Computed values

compound, space group, system, method, remark, substitution energy [eV]
hexagonal titanium molybdenum nitride TiMo3N4, P-6m2, "bismuth incorporated on the molybdenum sublattice (BiMo) (site 2 of 2), 1 in 12", PBEsol, -, 5.92
trigonal Nb2W2S5Se3, P3m1, "bismuth incorporated on the selenium sublattice (BiSe) (site 2 of 3), 1 in 9", LDA, doubtful: it includes the strain energy of another functional's geometry, 1.61
Sn2SeTe, R-3m, "In substituting for Sn, 1 in 14", PBEsol, -, 0.19
trigonal Al4TeSeS2, P3m1, "chlorine incorporated on the sulfur sublattice (ClS) (site 1 of 2), 1 in 8", SevenNet-l3i5+D3(BJ) (machine-learned potential), -, 0.14